Simulation summary

r2SCAN meta-GGA predicts that a Sr-for-Hf substitution next to a Ti-for-Hf substitution (SrHf–TiHf) in ordered Hf0.5Zr0.5O2 in Pc, monoclinic (ordered alloy, ground-state structure in each charge state) (remark: not checked against measurements) has a relaxation volume (charge -2, Fermi level at the valence band top) of 12.0 Å³, a relaxation volume (charge -2, Fermi level at the conduction band bottom) of 7.9 Å³, a slope of the formation energy with tensile biaxial strain in the (001) plane (charge -2, Fermi level at the valence band top) of -189 meV/% and a slope of the formation energy with tensile strain under uniaxial stress along [100] (charge -2, Fermi level at the valence band top) of -31 meV/%.
r2SCAN+rVV10 with HSE06 band edges gives an interstitial Cu atom (Cu(i)) in orthorhombic Sb2Se3 (chemical potentials referenced to the elemental phases) (remark: a lower state may be missing; not checked against measurements) a formation energy with Fermi level in mid gap of 0.18 eV and a most stable charge with Fermi level in mid gap of 1 e.
PBEsol ΔSCF on r2SCAN+rVV10 geometries predicts that an O atom (in C2H6GaO3; bonded to O and C) of the adsorbed product of the step O-GaMe2* + O3 → O-GaMe(OOOMe)* (earlier: GaMe3 binds at O-H and loses Me as CH4) on hydroxylated (010) surface of β-Ga2O3 with OH densities of 5.8 nm⁻² (terminal) and 5.8 nm⁻² (bridging) (coverage 0.73 × 10¹⁴ cm⁻²) (remark: its lab check passed, but had no case like this; the product may have lower forms; less sure, as electrons probably drifted into a level that the hole pulls down) has a core-level O 1s binding energy (from the vacuum level of the adsorbate-free surface, calibrated to one measured line) of 538.82 eV and a core-level O 1s binding-energy shift (relative to the substrate's own line) of 3.05 eV.
optB88-vdW//rev-vdW-DF2 predicts that the elementary step Zn(C2H5)(acac)* ⟶ C2H5* + Zn(acac)* on a Co(0001) slab (acac: acetylacetonate) (remark: the same calculation in rev-vdW-DF2 missed its lab check; a bond is so stretched that an adsorbate may be little more than its pieces) has an activation barrier from the adsorbed reactant of 0.17 eV.
r2SCAN+rVV10 predicts that a C atom (in C3H9Si; bonded to 3 H and Si, and to Y of the surface) of reacted SiMe3Cl (split into C3H9Si (on O and Y) and Cl (on Y)) on bare bixbyite Y2O3(111) (coverage 0.52 per nm²) (remark: other products may be lower) has a shortest bond length C-H of 1.09 Å, a longest bond length C-H of 1.10 Å, a bond length C-Si of 1.90 Å, a bond length C-Y (to the surface) of 2.99 Å and a height above the adsorbate-free surface's top heavy atom of 2.0 Å.
RPBE + harmonic transition-state theory on rescaled r2SCAN geometries and vibrations gives interstitial F diffusion in hexagonal Re in P63/mmc, hexagonal (along the [001] axis of maximum diffusivity) (remark: not checked against measurements; most of the impurity would be trapped at vacancies, so a measured diffusivity would be lower; reaching this path from the most stable site may cost more) a log10 of the diffusivity in m²/s (100 °C) of -17.4, a log10 of the diffusivity in m²/s (400 °C) of -12.6, a log10 of the diffusivity in m²/s (800 °C) of -10.4, an activation energy of diffusion (Arrhenius slope at 400 °C) of 0.79 eV and a log10 of the diffusion prefactor D0 in m²/s (400 °C) of -6.7.
r2SCAN meta-GGA gives polar orthorhombic (Pca21) ZrO2 with Ho on 6.25% of the cation sites and compensating vacancies on 1.56% of the O sites (stress-free, one quasi-random Zr30Ho2O63 cell) (remark: not checked against measurements) a Hill bulk modulus of 201 GPa and a Hill shear modulus of 97 GPa.
binary-encounter-Bethe (BEB) theory on Hartree-Fock orbitals with an ωB97M-V threshold gives gaseous GaCl2(NHtBu) (name: (tert-butylamido)dichlorogallium) (remark: this method missed its lab check) a peak total electron-impact ionization cross section of 20.8 Å².
ωB97X-D3(BJ) predicts that the transition state for gas-phase ligand exchange between AlH2Cl and SiH4 to give AlH3 and SiH3Cl (on the singlet surface) has a Si-Cl distance (forming bond) of 2.36 Å and a Si-Cl Mayer bond order (forming bond) of 0.60.
r2SCAN with a full core hole gives an O atom (neighbours Ga at 1.89 Å (which has 5 O), Zn at 1.96 Å (4 O), Zn at 2.02 Å (4 O)) in amorphous In-Ga-Zn-O (In:Ga:Zn = 2:1:3) (quenched structure 1, no defects, broadening of 1 eV, energy axis shifted so the ZnO peak matches experiment) (remark: such values missed their lab check; a learned potential made the glass) an onset of the O K-edge absorption (where the cross-section reaches 0.25 Mb) of 532.05 eV, a centroid of the O K-edge absorption (over 528 to 548 eV) of 538.39 eV, a peak energy of the O K-edge absorption (1st of 2 peaks) of 533.9 eV and a peak energy of the O K-edge absorption (2nd of 2 peaks) of 544.2 eV.
HSE06 ΔSCF on r2SCAN+rVV10 geometries gives a surface O atom (bonded to H and In, and to Al of the adsorbate; 0.7 Å above the adsorbate-free surface's top heavy atom) beside the adsorbed product of the step O-H* + O-AlCl2* → (O)2AlCl* + HCl (earlier: AlCl3 monomer binds at O-H and loses Cl as HCl) on amorphous InGaZnO4 with 6.9 OH per nm² (coverage 0.86 per nm²) (remark: its lab check passed, but had no case like this; one small patch, and a learned potential made the glass; the surface is metastable, as it has a lower form; the product may have lower forms) a core-level O 1s binding energy (from the vacuum level of the adsorbate-free surface, calibrated to one measured line) of 536.67 eV and a core-level O 1s binding-energy shift (relative to the substrate's own line) of 2.13 eV.
HISS predicts that a Si-for-Hf substitution next to a Si-for-Hf substitution (SiHf–SiHf) in monoclinic HfO2 (total magnetic moment 1 μB for q = -1 and 0 μB for q = -2) (remark: one charge is never the lowest (negative U); such barriers missed their lab check, and real ones can be far lower) has a classical capture barrier from the configuration-coordinate curves (electron capture at charge -1) of 0.01 eV and a Marcus capture barrier (electron capture at charge -1) of 0.02 eV.
harmonic transition-state theory on r2SCAN+rVV10//rev-vdW-DF2 predicts that MoF6* → MoF5* + F* on Cl-precovered, Si-terminated Mo3Si(110) (7.4 Cl/nm²) (surface cell area 1.35 nm²) (remark: the same calculation in rev-vdW-DF2 missed its lab check on clean surfaces' barriers; the layer rearranges into a higher form than its reference, and a lower one may exist; may be too fast, as any rise to the separated fragments isn't counted) has a log10 of the forward rate constant in s⁻¹ (200 °C) of 10.8, a log10 of the forward rate constant in s⁻¹ (300 °C) of 11.1 and a log10 of the forward rate constant in s⁻¹ (400 °C) of 11.3.
ωB97M-V/C-PCM//B3LYP-D4 predicts that the aqueous oxidation of the Si-As bond of SiH2(OH)-AsH2 (a cluster model of arsenic-doped silicon) by H2SO5 (microsolvated by 3 additional waters, 1 M etchant with its components preassociated, oxidation via a stepwise route) (remark: this method missed its lab check) has a Gibbs energy of the reactant complex relative to the separated reactants (25 °C) of 17.0 kJ/mol, a Gibbs energy of the first transition state relative to the separated reactants (As-O forms and O-O breaks, 25 °C) of 92.4 kJ/mol, a Gibbs energy of the intermediate relative to the separated reactants (with the bond whole after the oxidant has split, 25 °C) of -236.1 kJ/mol, a Gibbs energy of the second transition state relative to the separated reactants (Si-O forms and Si-As breaks, 25 °C) of -232.4 kJ/mol and a Gibbs energy of the product complex relative to the separated reactants (25 °C) of -377.9 kJ/mol.
HISS predicts that a Co-for-In substitution (CoIn) in bixbyite In2O3 in Ia-3, cubic (In site with 6 O ligands, mean bond length 2.18 Å, net spin moment 1 μB when the charge is +1 and 2 μB when it is 0, metastable geometry at charge 0) (remark: a lower electronic state was found; the host also self-traps holes; such values missed their lab check) has a vertical emission energy if radiative (hole capture at charge 0) of 0.26 eV and a vertical photoionization energy (hole release from charge +1) of 2.41 eV.
harmonic transition-state theory on rev-vdW-DF2 predicts that the reaction Co(tmeda)Cl2* → CoCl2* + tmeda* on Si-terminated CoSi2(111) precovered with 6.1 I per nm² (1.49 nm² cell, tmeda: tetramethylethylenediamine) (remark: this method missed its lab check on clean surfaces' barriers; an adsorbed state may be short-lived; the layer rearranges into a higher form than its reference, and a lower one may exist; the search may have missed a lower arrangement of the layer; getting through the layer probably has a higher barrier; may be too fast, as any rise to the separated fragments isn't counted) has a log10 of the forward rate constant in s⁻¹ (200 °C) of 11.8, a log10 of the forward rate constant in s⁻¹ (300 °C) of 12.1 and a log10 of the forward rate constant in s⁻¹ (400 °C) of 12.3.
HSE06 on r2SCAN geometries gives an O atom (bonded to 1 Ga and 2 Zn at 1.81 to 1.96 Å) in non-crystalline Ga-Zn oxide of metal composition Ga:Zn = 1:5 (quenched structure 4, no defects) (remark: such values missed their lab check; a learned potential made the glass) a quadrupole coupling C_Q of ¹⁷O of 4.74 MHz.
r2SCAN ΔSCF predicts that a B-for-Be substitution next to a vacant O site (BBe–VO) in wurtzite BeO in P63mc, hexagonal (charge +1, atom: Be with 3 O at 1.61 to 1.63 Å, 1.7 Å from the defect) (remark: such values missed their lab check, which had only other elements; functionals differ on Be's initial-state shifts) has an initial-state part of the Be 1s shift (relative to the perfect crystal) of 0.96 eV and a final-state (screening) part of the Be 1s shift (relative to the perfect crystal) of -0.50 eV.
r2SCAN meta-GGA gives a Ga atom (bonded to 4 O; 2.96 Å from the defect) at an O vacancy with one H 2.4 Å away (charge -1; as H on metal; the missing O was bonded to 1 In, 1 Ga and 2 Zn; the metals nearest to the vacant site are Zn at 1.5 Å, Zn at 1.6 Å, In at 2.0 Å, Ga at 3.0 Å and Ga at 3.6 Å) in amorphous In-Ga-Zn oxide (In:Ga:Zn = 1:1:2) (remark: not checked against measurements; a learned potential made the glass; it may ionize in a larger cell; metals trap two of the electrons, and in HSE06 such forms are almost never as stable as charge +1; includes a lasting rearrangement of the glass; without the cell's charged background, about 0.2 eV higher per unit of positive charge; with the core hole its sign may differ) an initial-state Ga 1s binding-energy shift (relative to its element's mean in the defect-free film) of 0.05 eV and an initial-state Ga 1s binding-energy shift (relative to the same atom without the defect) of 0.47 eV.
HSE06 on r2SCAN geometries predicts that an O atom (bonded to 3 Ga; 2.35 Å from the defect) at an O vacancy (charge +2; the missing O was bonded to 2 Ga and 1 Zn; nearest metals Ga at 2.0 Å, Zn at 2.1 Å, Zn at 2.7 Å, Ga at 3.2 Å and Ga at 3.2 Å) in amorphous In-Ga-Zn oxide (In:Ga:Zn = 2:3:1) (remark: such values missed their lab check; a learned potential made the glass; includes a lasting rearrangement of the glass) has a quadrupole coupling C_Q of ¹⁷O of 6.43 MHz.
rev-vdW-DF2 predicts that the reaction MoCp2Cl* + AlH3Cl* → MoHCp2Cl* + AlH2Cl* on Mo(110) (remark: this method puts whole depositions too far uphill; an adsorbate's ring lies on the surface, and has nearly left its metal; a bond is so stretched that an adsorbate may be little more than its pieces) has a reaction energy (each species adsorbed separately) of -0.50 eV.
r2SCAN meta-GGA gives an In atom (bonded to 5 O; to 6 O without the defect; 3.85 Å from the defect) at an O vacancy (charge +2; the missing O was bonded to 3 In; nearest metals In at 2.2 Å, In at 2.3 Å, In at 2.4 Å, Ga at 3.6 Å and Ga at 3.8 Å) in non-crystalline In-Ga oxide of metal composition In:Ga = 3:1 (remark: not checked against measurements; a learned potential made the glass; includes a lasting rearrangement of the glass; without the cell's charged background, about 0.2 eV higher per unit of positive charge; with the core hole its sign may differ) an initial-state In 1s binding-energy shift (relative to its element's mean in the defect-free film) of 0.77 eV and an initial-state In 1s binding-energy shift (relative to the same atom without the defect) of 0.37 eV.
HSE06 hybrid DFT gives a F-for-N substitution next to a Mn-for-Ga substitution (FN–MnGa) in GaN (charge +2, spin 2, about Cs symmetry, nucleus: Mn with 3 N at 1.90 to 1.92 Å and 1 F at 2.29 Å, part of the defect and with the most spin) (remark: transition-metal guests' couplings missed their lab check; the orbital term is left out, and may be large) a principal ⁵⁵Mn hyperfine value (smallest in size) of -10.8 MHz, a principal ⁵⁵Mn hyperfine value (middle in size) of -34.7 MHz, a principal ⁵⁵Mn hyperfine value (largest in size) of 39.7 MHz and a core-polarization part of the isotropic ⁵⁵Mn hyperfine coupling of -237 MHz.
HSE06 on r2SCAN geometries gives an O atom (bonded to 2 Ga and 1 Zn; 3.66 Å from the defect) at an O vacancy holding two H (charge +2; as one H on metal and a hydroxyl; the missing O was bonded to 2 Ga and 2 Zn; nearest metals Zn at 1.5 Å, Ga at 1.9 Å, Zn at 2.2 Å, Ga at 2.3 Å and Ga at 3.3 Å) in amorphous In-Ga-Zn-O (In:Ga:Zn = 1:3:2) (remark: such values missed their lab check; a learned potential made the glass) a quadrupole coupling C_Q of ¹⁷O of 4.70 MHz.